## NiAu4Zn3 (space group P4/mmm), neutral Au vacancy (next to 6 Au and 8 Zn), 32-atom cell
WC results
density of states within about 0.4 eV of the Fermi energy: 0.469 states/eV per atom

## WMo4N5 (space group P-6m2), neutral N vacancy (site 2 of 3), 40-atom cell
HSEsol results
density of states within about 0.4 eV of the Fermi energy: 0.409 states/eV per atom

## MnTi4Zr (space group No. 12)
LDA results
density of states within about 0.4 eV of the Fermi energy: 1.069 states/eV per atom

## InAlAu12Pd2 (space group No. 65)
PBEsol results
density of states within about 0.4 eV of the Fermi energy: 0.337 states/eV per atom
maximum zone-centre phonon frequency ω_max of the modelled cell: 193.1 cm^-1
mixing energy relative to PdAu6In and PdAu6Al in the I4/mmm structure: 5.660 meV atom⁻¹

## WV (space group No. 221), neutral W vacancy (Vac_W), 32-atom host supercell
vdW-DF3-opt2 results
density of states within about 0.4 eV of the Fermi energy: 0.921 states/eV per atom

## Hf2BTe (space group No. 166), neutral B vacancy (VB), 28-atom host supercell
HSE06 results
density of states within about 0.4 eV of the Fermi energy: 0.298 states/eV per atom

## AgCaGe2 (space group No. 62)
r²SCAN results
density of states within about 0.4 eV of the Fermi energy: 0.256 states/eV per atom

## La2AuSb4 (space group P-4m2)
HSE06 results
density of states within about 0.4 eV of the Fermi energy: 0.331 states/eV per atom

## La2Ag4ZnAl3 (space group C222)
HSE06 results
density of states within about 0.4 eV of the Fermi energy: 0.554 states/eV per atom

## SnInCu (space group No. 166)
OFR2 results
density of states within about 0.4 eV of the Fermi energy: 0.374 states/eV per atom

## PtHf2S2Te2Se2 (space group No. 8)
rev-vdW-DF2 results
density of states within about 0.4 eV of the Fermi energy: 0.345 states/eV per atom
mixing energy relative to Hf2PtS2Se4 and Hf2PtS2Te4 in the Cm structure: 37.99 meV atom⁻¹

## Sc3ZnO (space group Pm-3m), neutral O vacancy, 40-atom cell
r²SCAN results
density of states within about 0.4 eV of the Fermi energy: 0.520 states/eV per atom

## Hf3WAl8 (space group R3m), Pb substituting for Al (site 2 of 4), 1 in 32
r²SCAN results
density of states within about 0.4 eV of the Fermi energy: 0.474 states/eV per atom

## L12 SnNi3 (space group No. 221), Ag-for-Ni substitution (AgNi), 1 in every 24 substituted
rMS-RPBEl results
density of states within about 0.4 eV of the Fermi energy: 0.670 states/eV per atom

## CoRhV6 (space group No. 200)
r²SCAN results
density of states within about 0.4 eV of the Fermi energy: 0.916 states/eV per atom

## RhBa2 (space group No. 164), neutral Ba vacancy (VBa), 27-atom host supercell
PBEsol results
density of states within about 0.4 eV of the Fermi energy: 0.823 states/eV per atom

## B3N2As (space group P3m1), neutral N interstitial, 48-atom cell
HSEsol results
density of states within about 0.4 eV of the Fermi energy: 0.038 states/eV per atom

## Sc7P3 (space group P63mc)
OFR2 results
density of states within about 0.4 eV of the Fermi energy: 0.926 states/eV per atom

## ZrCuGa (space group F-43m), neutral Cu vacancy, 48-atom cell
PBEsol results
density of states within about 0.4 eV of the Fermi energy: 0.395 states/eV per atom

## AgPdS4 (space group No. 13), neutral S on the Pd site (SPd), 24-atom host supercell
WC results
remark: doubtful: the cell's symmetry or starting geometry may have kept it from a lower structure
density of states within about 0.4 eV of the Fermi energy: 0.488 states/eV per atom

## Sc2MgGe2 (space group No. 127), neutral Ge vacancy (VGe), 30-atom host supercell
r²SCAN results
density of states within about 0.4 eV of the Fermi energy: 0.386 states/eV per atom

## In2Ni6C (space group No. 123), neutral N interstitial defect (N_i), 36-atom host supercell
r2SCAN+rVV10 results
remark: doubtful: the cell's symmetry or starting geometry may have kept it from a lower structure
density of states within about 0.4 eV of the Fermi energy: 0.592 states/eV per atom

## Al4Pt3Sr2Ge (space group No. 115), In-for-Ge substitution (InGe), 1 in every 4 substituted
rev-vdW-DF2 results
density of states within about 0.4 eV of the Fermi energy: 0.492 states/eV per atom

## Pd6Sc3In2Y (space group No. 71)
vdW-DF-cx results
density of states within about 0.4 eV of the Fermi energy: 0.574 states/eV per atom